First-principles data

At the HSE06 on r2SCAN geometries level, an O atom (bonded to 1 In, 1 Ga and 1 Zn; 3.32 Å from the defect) at an O vacancy (charge 0; the missing O was bonded to 1 In and 3 Zn; nearest metals Zn at 1.7 Å, Zn at 1.9 Å, In at 2.0 Å, Zn at 2.5 Å and Ga at 3.5 Å) in amorphous form of InGaZnO₄ (remark: such values missed their lab check; a learned potential made the glass; it may ionize in a larger cell) shows a ¹⁷O quadrupole coupling constant (C_Q) of 4.73 MHz.